Relaxed structures from a DFT study of Mo substituting for Ni at the (101) twin boundary in MnP-type NiSi

They can include metastable forms and reference structures, such as a clean host or a free molecule. Learned potentials proposed many of the starting structures, and made any amorphous part.

A periodic cell (MoNi111Si112), relaxed in r2SCAN with the first 40 atoms held:
224
Lattice="6.6893 7.5588 0 -6.6893 7.5588 0 0 0 26.6576" pbc="T T T"
Si -4.18 5.128 0.208
Si 2.509 5.129 0.208
Si -0.836 4.463 0.3
Ni -2.244 6.385 0.345
Ni 0.572 6.385 0.345
Ni 4.445 6.385 0.345
Si -0.836 12.023 0.3
Ni 0.572 13.943 0.345
Ni -2.636 4.137 1.7
Ni 0.964 4.137 1.699
Ni -2.636 11.696 1.7
Ni 0.964 11.696 1.699
Si 0.841 1.821 1.822
Ni -4.182 7.773 1.778
Ni 2.507 7.773 1.778
Si -2.514 9.378 1.822
Si 0.841 9.38 1.822
Si 4.175 9.378 1.822
Ni -0.835 7.816 1.908
Ni 5.854 7.816 1.908
Ni -0.835 4.036 24.75
Ni -0.835 11.595 24.75
Si -2.514 5.599 24.836
Si 0.841 5.6 24.835
Si 4.175 5.599 24.836
Si 0.841 13.159 24.835
Ni 2.507 3.994 24.88
Ni 2.507 11.553 24.88
Ni -5.725 7.917 24.958
Ni -2.636 7.916 24.958
Ni 0.964 7.916 24.958
Ni 4.053 7.916 24.958
Ni -2.244 2.605 26.313
Ni 0.572 2.605 26.313
Ni -2.244 10.165 26.313
Ni 0.572 10.164 26.313
Si -0.836 8.243 26.357
Si 5.853 8.243 26.357
Si -4.18 8.908 26.449
Si 2.509 8.908 26.449
Si -2.506 6.302 2.585
Si 0.832 6.301 2.584
Si 4.183 6.303 2.586
Si 0.831 13.86 2.585
Si -0.835 4.365 3.193
Si -0.835 11.925 3.196
Si 2.507 4.402 3.317
Si 2.507 11.96 3.315
Si -4.184 8.859 3.828
Si 2.508 8.86 3.828
Si -0.837 1.301 3.885
Si -0.834 8.859 3.884
Ni -2.505 2.863 4.029
Ni 0.829 2.864 4.032
Ni -2.505 10.422 4.023
Ni 0.831 10.422 4.032
Ni -4.185 6.607 4.132
Ni -0.834 6.57 4.138
Ni 2.506 6.608 4.135
Ni -0.836 14.132 4.141
Ni -2.513 8.205 5.447
Ni -0.83 4.36 5.503
Ni 2.511 4.367 5.546
Ni -5.847 8.215 5.463
Ni 0.843 8.214 5.463
Ni 4.175 8.215 5.455
Ni -0.835 11.926 5.505
Ni 2.504 11.917 5.544
Si -2.507 5.939 5.673
Si 0.837 5.953 5.694
Si 4.183 5.95 5.687
Si 0.835 13.513 5.694
Si -2.506 2.854 6.301
Si 0.845 2.86 6.309
Si -2.506 10.408 6.287
Si 0.821 10.419 6.309
Si -4.173 8.492 7.028
Si -0.842 8.485 7.022
Si 2.505 8.492 7.036
Si 5.857 8.486 7.031
Si -4.182 5.393 7.641
Si -0.837 5.384 7.628
Si -0.843 12.95 7.645
Si 2.513 5.4 7.657
Ni -5.846 6.984 7.82
Ni -2.508 6.971 7.777
Ni 0.824 6.984 7.82
Ni 4.181 6.99 7.791
Ni -0.835 3.128 7.871
Ni 2.539 3.131 7.879
Ni -0.868 10.686 7.874
Ni 2.506 10.69 7.876
Ni -2.507 4.725 9.195
Ni 0.83 4.765 9.181
Ni 4.183 4.763 9.221
Ni 0.844 12.323 9.179
Ni -0.817 0.935 9.304
Ni -4.147 8.475 9.297
Ni -0.867 8.474 9.295
Ni 2.491 8.494 9.305
Si 0.864 2.481 9.445
Si 0.808 10.04 9.445
Si 4.181 10.039 9.51
Si -2.506 10.093 9.627
Si -2.508 6.916 10.003
Si 4.181 6.976 10.012
Si -5.832 6.995 10.122
Si 0.815 6.993 10.122
Si -4.205 5.004 10.746
Si -0.812 5.006 10.744
Si 2.462 5.097 10.722
Si -0.784 12.662 10.717
Ni 0.921 3.523 11.439
Ni 0.745 11.082 11.44
Si -0.811 2.007 11.51
Ni -2.508 3.592 11.548
Si -4.155 9.457 11.494
Si -0.86 9.451 11.492
Si 2.48 9.568 11.511
Ni -4.037 7.176 11.624
Ni -0.979 7.174 11.625
Ni 2.629 7.241 11.617
Ni 5.732 7.242 11.617
Mo -2.5 11.328 11.909
Ni -0.547 4.944 12.983
Ni 2.166 5.046 13.045
Si -5.847 6.912 13.004
Si 0.831 6.909 13.006
Ni 2.219 12.504 12.983
Ni -0.494 12.611 13.047
Si -2.509 6.104 13.096
Si 4.178 6.303 13.144
Si 4.181 10.047 13.531
Ni -0.591 1.19 13.672
Si 0.831 3.114 13.652
Ni -4.563 8.696 13.669
Ni -0.452 8.696 13.667
Ni 2.262 8.75 13.673
Si -2.509 9.516 13.673
Si 0.841 10.676 13.653
Ni -1.027 10.965 14.948
Ni -0.964 3.436 15.039
Ni 2.696 3.405 14.952
Ni -2.509 7.368 15.048
Ni 2.636 10.996 15.04
Si -4.189 5.753 15.149
Si -0.831 5.752 15.149
Ni 4.18 7.349 15.142
Si 2.541 5.729 15.207
Ni -5.889 7.287 15.243
Ni 0.87 7.288 15.244
Si -0.872 13.289 15.209
Si -0.836 1.273 15.92
Si -4.195 8.802 15.901
Si -0.821 8.804 15.898
Si 2.508 8.832 15.92
Si 0.863 3.199 16.503
Si 0.807 10.758 16.502
Si -2.507 10.701 16.632
Si -2.507 3.17 16.651
Si -2.508 6.262 17.137
Si 0.851 6.26 17.224
Si 4.181 6.264 17.197
Si 0.82 13.82 17.224
Ni -0.823 4.707 17.347
Ni 2.496 12.266 17.347
Ni 2.516 4.683 17.362
Ni -2.506 8.504 17.448
Ni -0.843 12.242 17.361
Ni 0.838 0.997 17.466
Ni 4.182 8.518 17.469
Ni 0.832 8.557 17.465
Ni 0.846 3.2 18.824
Ni -4.177 6.91 18.777
Ni -0.842 6.906 18.782
Ni 2.509 6.92 18.797
Ni 5.85 6.916 18.802
Ni 0.821 10.759 18.824
Ni -2.509 3.207 18.874
Ni -2.509 10.757 18.863
Si -0.832 1.62 19.02
Si -4.177 9.173 19.007
Si -0.843 9.165 19.022
Si 2.501 9.186 19.006
Si -0.83 4.704 19.623
Si 2.508 4.713 19.632
Si -0.836 12.267 19.636
Si 2.502 12.268 19.618
Si -5.853 6.638 20.36
Si -2.507 6.631 20.357
Si 0.829 6.638 20.361
Si 4.182 6.636 20.366
Si 0.839 2.175 20.962
Si -2.507 9.726 20.973
Si 0.832 9.734 20.961
Si 4.182 9.725 20.977
Ni -4.179 8.141 21.112
Ni 2.506 8.149 21.114
Ni -2.514 4.431 21.197
Ni 0.84 4.433 21.196
Ni -0.836 8.143 21.153
Ni 5.857 8.149 21.155
Ni -2.513 11.99 21.204
Ni 0.843 11.992 21.195
Ni -0.835 2.793 22.517
Ni -4.182 10.389 22.523
Ni -0.837 10.354 22.517
Ni 2.505 10.387 22.522
Ni -5.857 6.644 22.63
Ni -2.505 6.641 22.626
Ni 0.828 6.644 22.631
Ni 4.185 6.644 22.632
Si -4.181 5.079 22.828
Si -0.838 5.078 22.772
Si 2.506 5.082 22.829
Si -0.835 12.64 22.774
Si -4.181 8.182 23.341
Si 2.507 8.181 23.342
Si -0.838 8.146 23.462
Si 5.854 8.147 23.463
Si 0.833 2.522 24.072
Si -2.506 10.082 24.073
Si 0.83 10.08 24.072
Si 4.183 10.082 24.073

A periodic cell (MoNi111Si112), relaxed in r2SCAN with the first 40 atoms held:
224
Lattice="6.6893 7.5588 0 -6.6893 7.5588 0 0 0 26.6576" pbc="T T T"
Si -4.18 5.128 0.208
Si 2.509 5.129 0.208
Si -0.836 4.463 0.3
Ni -2.244 6.385 0.345
Ni 0.572 6.385 0.345
Ni 4.445 6.385 0.345
Si -0.836 12.023 0.3
Ni 0.572 13.943 0.345
Ni -2.636 4.137 1.7
Ni 0.964 4.137 1.699
Ni -2.636 11.696 1.7
Ni 0.964 11.696 1.699
Si 0.841 1.821 1.822
Ni -4.182 7.773 1.778
Ni 2.507 7.773 1.778
Si -2.514 9.378 1.822
Si 0.841 9.38 1.822
Si 4.175 9.378 1.822
Ni -0.835 7.816 1.908
Ni 5.854 7.816 1.908
Ni -0.835 4.036 24.75
Ni -0.835 11.595 24.75
Si -2.514 5.599 24.836
Si 0.841 5.6 24.835
Si 4.175 5.599 24.836
Si 0.841 13.159 24.835
Ni 2.507 3.994 24.88
Ni 2.507 11.553 24.88
Ni -5.725 7.917 24.958
Ni -2.636 7.916 24.958
Ni 0.964 7.916 24.958
Ni 4.053 7.916 24.958
Ni -2.244 2.605 26.313
Ni 0.572 2.605 26.313
Ni -2.244 10.165 26.313
Ni 0.572 10.164 26.313
Si -0.836 8.243 26.357
Si 5.853 8.243 26.357
Si -4.18 8.908 26.449
Si 2.509 8.908 26.449
Si -2.507 6.308 2.578
Si 0.832 6.307 2.579
Si 4.183 6.309 2.58
Si 0.832 13.866 2.578
Si -0.837 4.379 3.184
Si -0.836 11.938 3.184
Si 2.508 4.42 3.307
Si 2.508 11.976 3.305
Si -4.182 8.88 3.813
Si 2.508 8.877 3.82
Si -0.838 1.32 3.872
Si -0.836 8.88 3.871
Ni -2.506 2.883 4.014
Ni 0.83 2.886 4.01
Ni -2.505 10.445 4.01
Ni 0.832 10.442 4.014
Ni -4.182 6.626 4.119
Ni -0.839 6.591 4.127
Ni 2.507 6.627 4.125
Ni -0.835 14.149 4.128
Ni -5.843 8.248 5.435
Ni -2.517 8.248 5.433
Ni 0.84 8.249 5.441
Ni 4.179 8.248 5.441
Ni -0.836 4.397 5.487
Ni 2.51 4.412 5.532
Ni 2.509 11.946 5.525
Ni -0.834 11.956 5.488
Si -2.512 5.978 5.661
Si 0.829 5.988 5.672
Si 4.189 5.988 5.671
Si 0.842 13.538 5.665
Si -2.504 2.893 6.283
Si 0.837 2.902 6.271
Si -2.51 10.461 6.271
Si 0.833 10.453 6.284
Si -0.823 0.978 7
Si -0.847 8.539 6.997
Si 2.509 8.531 7.012
Si -4.181 8.553 6.998
Si -4.181 5.426 7.625
Si -0.841 5.441 7.614
Si 2.507 5.48 7.627
Si -0.832 13.002 7.616
Ni -0.824 3.185 7.84
Ni 2.508 3.208 7.839
Ni -5.838 7.025 7.763
Ni -2.525 7.025 7.755
Ni 0.812 7.045 7.776
Ni 4.201 7.045 7.775
Ni -0.85 10.745 7.839
Ni 2.51 10.731 7.857
Ni -2.496 4.802 9.165
Ni 0.845 4.859 9.169
Ni 4.174 4.859 9.167
Ni 0.828 12.367 9.167
Ni -0.774 1.003 9.259
Ni -4.18 8.553 9.255
Ni -0.892 8.562 9.256
Ni 2.507 8.574 9.264
Si 0.867 2.587 9.448
Si -2.536 10.145 9.448
Si 0.803 10.098 9.443
Si 4.215 10.093 9.447
Si -5.782 7.007 10.012
Si -2.568 7.002 9.992
Si 0.768 7.092 10.045
Si 4.241 7.093 10.039
Si -4.179 5.08 10.727
Si -0.82 5.147 10.735
Si 2.51 5.212 10.726
Si -0.85 12.713 10.734
Ni -2.46 3.637 11.433
Ni 0.891 3.672 11.431
Ni -2.56 11.235 11.43
Ni 0.784 11.196 11.427
Si -0.773 2.075 11.49
Ni 5.991 7.331 11.543
Ni 2.507 7.396 11.463
Si -4.177 9.591 11.539
Si -0.902 9.633 11.489
Si 2.503 9.67 11.498
Ni -4.152 7.261 11.613
Ni -0.997 7.327 11.552
Si 0.745 7.076 12.911
Si 4.267 7.077 12.916
Ni -4.198 4.931 12.967
Ni -0.633 5.014 12.995
Ni -1.011 12.567 12.995
Si -2.5 6.605 13.143
Si -5.848 6.672 13.119
Mo 2.511 5.285 13.202
Si -2.5 2.903 13.517
Si -2.557 10.547 13.546
Si 0.82 10.52 13.53
Si 0.879 3.011 13.558
Ni 2.49 8.702 13.627
Ni -0.801 1.18 13.652
Ni -4.202 8.728 13.699
Ni -0.84 8.75 13.654
Ni 2.518 10.965 15.035
Ni 2.513 3.344 15.136
Ni -0.86 3.385 15.054
Si -4.183 5.713 15.142
Ni -0.837 10.948 15.058
Si -0.851 5.696 15.19
Ni 0.916 7.199 15.168
Ni 4.09 7.2 15.168
Ni -5.852 7.303 15.237
Ni -2.513 7.306 15.237
Si -0.831 13.258 15.189
Si 2.505 5.59 15.552
Si -0.883 1.186 15.897
Si -0.792 8.747 15.898
Si 2.505 8.802 15.896
Si -4.183 8.768 15.968
Si -2.523 3.117 16.601
Si 0.806 3.097 16.63
Si -2.484 10.656 16.64
Si 0.848 10.679 16.591
Si -2.512 6.207 17.211
Si 0.836 13.766 17.209
Si 0.808 6.194 17.265
Si 4.204 6.192 17.265
Ni -0.855 4.63 17.383
Ni -0.819 12.188 17.383
Ni 2.506 12.209 17.38
Ni 0.796 0.916 17.497
Ni 2.505 4.583 17.511
Ni -2.472 8.474 17.499
Ni 0.85 8.467 17.47
Ni 4.164 8.465 17.47
Ni -4.184 6.869 18.802
Ni -0.834 6.864 18.816
Ni 2.506 6.863 18.842
Ni 5.846 6.864 18.816
Ni 0.819 3.143 18.888
Ni -2.516 3.16 18.867
Ni -2.497 10.702 18.892
Ni 0.837 10.718 18.864
Si -0.856 1.567 19.043
Si -4.185 9.132 19.012
Si -0.822 9.126 19.044
Si 2.505 9.131 19.017
Si 2.507 12.231 19.639
Si -0.843 4.661 19.655
Si 2.506 4.656 19.728
Si -0.831 12.22 19.655
Si -2.51 6.604 20.373
Si 0.829 6.591 20.392
Si 4.184 6.59 20.391
Si 0.833 14.163 20.373
Si 0.83 2.13 20.995
Si -2.504 9.686 20.997
Si 0.839 9.698 20.979
Si 4.178 9.697 20.98
Ni -4.183 8.111 21.126
Ni 2.509 8.113 21.132
Ni -2.523 4.404 21.214
Ni 0.818 4.394 21.238
Ni -0.829 8.11 21.175
Ni 5.846 8.11 21.174
Ni -2.493 11.952 21.237
Ni 0.848 11.963 21.213
Ni -0.847 2.776 22.526
Ni -0.83 10.335 22.527
Ni -4.182 10.375 22.532
Ni 2.507 10.372 22.529
Ni -5.856 6.632 22.637
Ni -2.51 6.632 22.637
Ni 4.188 6.628 22.65
Ni 0.827 6.629 22.65
Si -4.183 5.069 22.835
Si -0.849 5.07 22.781
Si 2.507 5.069 22.837
Si -0.826 12.628 22.781
Si -4.182 8.175 23.349
Si 2.508 8.171 23.351
Si -0.836 8.138 23.476
Si 5.852 8.139 23.476
Si 0.83 2.52 24.073
Si -2.505 10.079 24.075
Si 0.834 10.077 24.078
Si 4.18 10.078 24.079

A periodic cell (MoNi111Si112), relaxed in r2SCAN with the first 40 atoms held:
224
Lattice="6.6893 7.5588 0 -6.6893 7.5588 0 0 0 26.6576" pbc="T T T"
Si -4.18 5.128 0.208
Si 2.509 5.129 0.208
Si -0.836 4.463 0.3
Ni -2.244 6.385 0.345
Ni 0.572 6.385 0.345
Ni 4.445 6.385 0.345
Si -0.836 12.023 0.3
Ni 0.572 13.943 0.345
Ni -2.636 4.137 1.7
Ni 0.964 4.137 1.699
Ni -2.636 11.696 1.7
Ni 0.964 11.696 1.699
Si 0.841 1.821 1.822
Ni -4.182 7.773 1.778
Ni 2.507 7.773 1.778
Si -2.514 9.378 1.822
Si 0.841 9.38 1.822
Si 4.175 9.378 1.822
Ni -0.835 7.816 1.908
Ni 5.854 7.816 1.908
Ni -0.835 4.036 24.75
Ni -0.835 11.595 24.75
Si -2.514 5.599 24.836
Si 0.841 5.6 24.835
Si 4.175 5.599 24.836
Si 0.841 13.159 24.835
Ni 2.507 3.994 24.88
Ni 2.507 11.553 24.88
Ni -5.725 7.917 24.958
Ni -2.636 7.916 24.958
Ni 0.964 7.916 24.958
Ni 4.053 7.916 24.958
Ni -2.244 2.605 26.313
Ni 0.572 2.605 26.313
Ni -2.244 10.165 26.313
Ni 0.572 10.164 26.313
Si -0.836 8.243 26.357
Si 5.853 8.243 26.357
Si -4.18 8.908 26.449
Si 2.509 8.908 26.449
Si -2.507 6.308 2.577
Si 0.832 6.307 2.578
Si 4.182 6.309 2.579
Si 0.832 13.866 2.58
Si -0.837 4.379 3.181
Si -0.837 11.94 3.186
Si 2.507 4.418 3.307
Si 2.509 11.976 3.306
Si -4.183 8.879 3.816
Si 2.508 8.879 3.816
Si -0.838 1.319 3.875
Si -0.837 8.88 3.868
Ni -2.505 2.883 4.014
Ni 0.829 2.883 4.014
Ni -2.506 10.444 4.01
Ni 0.83 10.445 4.011
Ni -4.18 6.627 4.122
Ni -0.838 6.59 4.125
Ni 2.505 6.627 4.122
Ni -0.838 14.15 4.131
Ni -5.845 8.249 5.441
Ni -2.512 8.247 5.434
Ni 0.84 8.248 5.434
Ni 4.171 8.248 5.441
Ni -0.836 4.388 5.481
Ni 2.507 4.398 5.53
Ni -0.835 11.968 5.491
Ni 2.509 11.957 5.529
Si -2.502 5.978 5.663
Si 0.829 5.98 5.664
Si 4.176 5.987 5.671
Si 0.842 13.547 5.672
Si -2.507 2.894 6.284
Si 0.833 2.894 6.282
Si -2.503 10.461 6.271
Si 0.829 10.46 6.272
Si -0.837 0.967 7.007
Si -4.17 8.544 7.003
Si -0.836 8.546 6.993
Si 2.497 8.544 7.004
Si -4.179 5.449 7.628
Si -0.838 5.418 7.61
Si 2.502 5.45 7.628
Si -0.838 13.031 7.615
Ni 2.52 3.188 7.845
Ni -5.835 7.044 7.776
Ni -2.493 7.025 7.757
Ni 0.816 7.025 7.761
Ni 4.159 7.045 7.775
Ni 2.494 10.746 7.845
Ni -0.838 10.764 7.834
Ni -0.836 3.17 7.852
Ni -2.515 4.803 9.165
Ni 0.843 4.806 9.167
Ni 4.191 4.858 9.168
Ni 0.825 12.417 9.168
Ni -0.834 1.014 9.264
Ni -4.122 8.562 9.257
Ni -0.838 8.552 9.254
Ni 2.45 8.562 9.259
Si 0.869 2.536 9.445
Si -2.479 10.146 9.449
Si 0.804 10.144 9.448
Si 4.149 10.094 9.446
Si -2.444 7.002 9.997
Si 0.766 7.007 10.006
Si -5.789 7.092 10.044
Si 4.12 7.092 10.041
Si -4.196 5.148 10.733
Si -0.836 5.081 10.729
Si 2.523 5.152 10.734
Si -0.836 12.771 10.726
Ni -2.558 3.637 11.431
Ni 0.885 3.637 11.429
Ni -2.457 11.234 11.431
Ni 0.78 11.231 11.429
Si -0.837 2.11 11.498
Ni -4.026 7.328 11.548
Ni 2.365 7.329 11.545
Ni 5.853 7.395 11.465
Si -4.118 9.634 11.491
Si -0.84 9.59 11.539
Si 2.442 9.634 11.489
Ni -0.851 7.26 11.614
Si -5.762 7.075 12.914
Si 4.093 7.076 12.916
Ni -0.829 4.931 12.968
Ni -4.375 5.01 12.994
Ni 2.691 5.011 12.995
Si -2.517 6.623 13.137
Si 0.835 6.655 13.126
Mo -0.828 12.844 13.201
Si -2.522 2.918 13.52
Si 0.848 2.945 13.528
Si -2.465 10.552 13.55
Ni -0.831 1.143 13.627
Si 0.791 10.568 13.555
Ni -4.17 8.747 13.654
Ni -0.821 8.729 13.7
Ni 2.477 8.741 13.653
Ni -0.844 3.406 15.033
Ni 2.501 3.388 15.058
Si -0.84 5.713 15.144
Ni -0.841 10.905 15.134
Ni 2.525 10.945 15.056
Si -4.173 5.698 15.187
Si 2.496 5.698 15.189
Ni -5.94 7.2 15.168
Ni 4.263 7.201 15.168
Ni -2.506 7.306 15.237
Ni 0.83 7.304 15.238
Si -0.84 13.15 15.552
Si -0.837 1.243 15.895
Si -4.226 8.746 15.898
Si 2.553 8.745 15.898
Si -0.837 8.771 15.968
Si -2.495 3.118 16.6
Si 0.82 3.119 16.593
Si -2.534 10.656 16.637
Si 0.862 10.657 16.632
Si -2.506 6.206 17.21
Si 0.832 6.208 17.211
Si 4.154 6.192 17.265
Si 0.86 13.753 17.264
Ni -0.836 4.649 17.381
Ni 2.489 4.63 17.383
Ni 2.525 12.19 17.382
Ni -5.872 8.467 17.47
Ni -2.544 8.474 17.499
Ni 0.871 8.476 17.498
Ni 4.199 8.466 17.471
Ni -0.836 12.143 17.51
Ni -4.187 6.867 18.811
Ni -0.838 6.867 18.808
Ni 2.512 6.867 18.811
Ni 5.851 6.86 18.847
Ni -2.505 3.16 18.867
Ni 0.828 3.16 18.865
Ni -2.523 10.703 18.891
Ni 0.847 10.702 18.89
Si -0.838 1.566 19.031
Si -4.2 9.134 19.029
Si -0.838 9.125 19.026
Si 2.524 9.133 19.029
Si -0.837 4.667 19.644
Si 2.502 4.666 19.651
Si -0.836 12.208 19.731
Si 2.513 12.226 19.65
Si -2.505 6.604 20.373
Si 0.83 6.604 20.373
Si 4.18 6.591 20.391
Si 0.835 14.149 20.39
Si 0.832 2.139 20.979
Si -2.513 9.687 20.996
Si 0.84 9.687 20.995
Si 4.186 9.697 20.98
Ni -4.188 8.107 21.13
Ni 2.516 8.107 21.131
Ni -2.508 4.403 21.213
Ni 0.834 4.404 21.215
Ni -0.836 8.113 21.17
Ni 5.854 8.114 21.174
Ni -2.535 11.953 21.238
Ni 0.862 11.953 21.238
Ni -0.838 2.777 22.523
Ni -0.838 10.337 22.527
Ni -4.19 10.371 22.532
Ni 2.516 10.371 22.532
Ni -5.854 6.629 22.649
Ni -2.504 6.632 22.637
Ni 0.829 6.632 22.638
Ni 4.18 6.629 22.65
Si -4.173 5.068 22.839
Si -0.838 5.07 22.777
Si 2.498 5.068 22.839
Si -0.837 12.629 22.779
Si -4.182 8.174 23.352
Si 2.508 8.173 23.352
Si -0.837 8.138 23.473
Si 5.853 8.136 23.474
Si 0.83 2.518 24.078
Si -2.509 10.079 24.075
Si 0.834 10.078 24.074
Si 4.185 10.078 24.078

A periodic cell (MoNi111Si112), relaxed in r2SCAN with the first 40 atoms held:
224
Lattice="6.6893 7.5588 0 -6.6893 7.5588 0 0 0 26.6576" pbc="T T T"
Si -4.18 5.128 0.208
Si 2.509 5.129 0.208
Si -0.836 4.463 0.3
Ni -2.244 6.385 0.345
Ni 0.572 6.385 0.345
Ni 4.445 6.385 0.345
Si -0.836 12.023 0.3
Ni 0.572 13.943 0.345
Ni -2.636 4.137 1.7
Ni 0.964 4.137 1.699
Ni -2.636 11.696 1.7
Ni 0.964 11.696 1.699
Si 0.841 1.821 1.822
Ni -4.182 7.773 1.778
Ni 2.507 7.773 1.778
Si -2.514 9.378 1.822
Si 0.841 9.38 1.822
Si 4.175 9.378 1.822
Ni -0.835 7.816 1.908
Ni 5.854 7.816 1.908
Ni -0.835 4.036 24.75
Ni -0.835 11.595 24.75
Si -2.514 5.599 24.836
Si 0.841 5.6 24.835
Si 4.175 5.599 24.836
Si 0.841 13.159 24.835
Ni 2.507 3.994 24.88
Ni 2.507 11.553 24.88
Ni -5.725 7.917 24.958
Ni -2.636 7.916 24.958
Ni 0.964 7.916 24.958
Ni 4.053 7.916 24.958
Ni -2.244 2.605 26.313
Ni 0.572 2.605 26.313
Ni -2.244 10.165 26.313
Ni 0.572 10.164 26.313
Si -0.836 8.243 26.357
Si 5.853 8.243 26.357
Si -4.18 8.908 26.449
Si 2.509 8.908 26.449
Si -2.501 6.304 2.585
Si 0.835 6.302 2.583
Si 4.185 6.304 2.584
Si 0.837 13.862 2.583
Si -0.831 4.369 3.194
Si -0.833 11.926 3.188
Si 2.51 4.403 3.314
Si 2.511 11.964 3.314
Si -4.174 8.861 3.828
Si 2.512 8.864 3.825
Si -0.831 1.302 3.885
Si -0.827 8.861 3.887
Ni -2.498 2.869 4.021
Ni 0.836 2.866 4.024
Ni -2.498 10.424 4.026
Ni 0.836 10.427 4.024
Ni -4.175 6.61 4.131
Ni -0.826 6.574 4.141
Ni 2.508 6.611 4.13
Ni -0.829 14.132 4.135
Ni 4.176 8.217 5.445
Ni -0.82 4.375 5.502
Ni 2.515 4.366 5.54
Ni -5.833 8.216 5.458
Ni -2.499 8.213 5.457
Ni 0.859 8.221 5.465
Ni -0.819 11.922 5.492
Ni 2.519 11.931 5.542
Si 4.191 5.944 5.661
Si -2.497 5.95 5.683
Si 0.849 5.964 5.701
Si 0.848 13.515 5.689
Si -2.493 2.862 6.286
Si 0.849 2.862 6.295
Si -2.494 10.414 6.291
Si 0.849 10.424 6.301
Si -0.827 0.943 7.009
Si -4.171 8.492 7.036
Si -0.812 8.487 7.038
Si 2.521 8.506 7.044
Si -0.81 5.407 7.639
Si 2.522 5.401 7.642
Si -0.829 12.943 7.619
Si -4.169 5.414 7.652
Ni 4.205 6.982 7.745
Ni -5.858 6.987 7.817
Ni -2.489 6.994 7.789
Ni 0.863 6.986 7.845
Ni -0.827 3.15 7.854
Ni 2.529 3.131 7.864
Ni -0.834 10.69 7.861
Ni 2.538 10.706 7.878
Ni -2.479 4.776 9.193
Ni 0.871 4.78 9.19
Ni -2.508 12.264 9.173
Ni 0.84 12.353 9.174
Ni -4.185 8.491 9.305
Ni -0.794 8.485 9.315
Ni 5.86 8.494 9.277
Ni 2.559 8.55 9.316
Si 0.84 2.496 9.435
Si 0.844 10.073 9.43
Si -2.492 10.031 9.512
Si 4.229 10.096 9.505
Si 4.21 6.902 9.95
Si -2.489 6.972 10.022
Si -5.864 7 10.136
Si 0.924 7.004 10.181
Si -4.181 5.067 10.731
Si -0.787 5.088 10.736
Si -0.838 12.614 10.729
Si 2.521 5.086 10.777
Ni 0.839 3.526 11.416
Ni 0.794 11.14 11.403
Si -0.86 1.963 11.493
Si -4.179 9.533 11.518
Si -0.827 9.526 11.52
Si 2.503 9.733 11.487
Ni -2.464 3.655 11.551
Ni -4.049 7.221 11.623
Ni -0.941 7.221 11.638
Ni 5.723 7.196 11.614
Ni -2.503 11.131 11.58
Mo 2.825 7.34 11.842
Ni -0.599 4.938 12.984
Ni 2.218 4.862 13.034
Si -5.859 6.909 13.002
Ni -0.47 12.511 12.997
Ni 2.238 12.53 12.978
Si -2.509 6.224 13.111
Si 0.791 6.813 13.103
Si 4.248 5.871 13.172
Si 4.133 10.011 13.51
Si 0.806 3.069 13.631
Si -2.532 9.943 13.556
Si 0.811 10.698 13.646
Ni -0.612 1.183 13.657
Ni -4.459 8.716 13.681
Ni -0.587 8.739 13.697
Ni 2.144 8.858 13.741
Ni -1 3.408 15.023
Ni 2.606 3.388 15.049
Ni 4.1 7.312 15.026
Ni -0.991 10.988 15.038
Si -0.859 5.729 15.148
Ni -2.508 7.35 15.111
Ni 2.615 11.014 15.065
Si 2.453 5.702 15.172
Si -4.185 5.76 15.152
Ni -5.881 7.303 15.229
Si -0.856 13.308 15.165
Ni 0.811 7.308 15.281
Si -0.876 1.234 15.893
Si -4.205 8.797 15.925
Si -0.847 8.83 15.934
Si 2.487 8.832 15.942
Si 0.8 3.176 16.523
Si 0.809 10.768 16.535
Si -2.52 3.157 16.655
Si -2.533 10.714 16.653
Si 4.144 6.264 17.129
Si -2.519 6.262 17.165
Si 0.816 6.256 17.249
Si 0.816 13.82 17.214
Ni -0.846 4.691 17.362
Ni 2.48 4.685 17.369
Ni -0.865 12.267 17.353
Ni 2.488 12.26 17.358
Ni 0.8 0.983 17.466
Ni -2.524 8.511 17.473
Ni 0.818 8.549 17.485
Ni 4.165 8.504 17.458
Ni 0.814 3.192 18.832
Ni -4.195 6.911 18.785
Ni -0.861 6.91 18.799
Ni 2.506 6.912 18.79
Ni 5.823 6.908 18.785
Ni 0.812 10.76 18.837
Ni -2.523 3.201 18.88
Ni -2.527 10.755 18.881
Si -0.857 1.608 19.027
Si -4.205 9.174 19.007
Si -0.855 9.169 19.036
Si 2.493 9.18 19.014
Si -0.847 4.705 19.634
Si 2.491 4.707 19.633
Si -0.85 12.263 19.628
Si 2.492 12.268 19.626
Si -5.874 6.636 20.355
Si -2.524 6.631 20.365
Si 0.822 6.637 20.36
Si 4.171 6.628 20.367
Si 0.825 2.172 20.965
Si -2.518 9.721 20.983
Si 0.824 9.731 20.97
Si 4.172 9.724 20.98
Ni -4.195 8.141 21.115
Ni 2.498 8.142 21.116
Ni -2.526 4.432 21.206
Ni 0.83 4.433 21.201
Ni -0.844 8.14 21.161
Ni 5.844 8.141 21.157
Ni -2.525 11.987 21.206
Ni 0.831 11.993 21.199
Ni -0.843 2.793 22.519
Ni 2.498 2.828 22.525
Ni -0.843 10.35 22.521
Ni 2.5 10.387 22.525
Ni -5.866 6.643 22.629
Ni -2.512 6.642 22.633
Ni 0.824 6.644 22.633
Ni 4.178 6.643 22.632
Si -4.19 5.08 22.83
Si -0.844 5.08 22.774
Si 2.5 5.08 22.83
Si -0.843 12.638 22.773
Si -4.186 8.181 23.343
Si 2.504 8.181 23.343
Si -0.84 8.145 23.467
Si 5.849 8.146 23.465
Si 0.828 2.522 24.073
Si -2.511 10.083 24.074
Si 0.828 10.08 24.073
Si 4.18 10.083 24.074
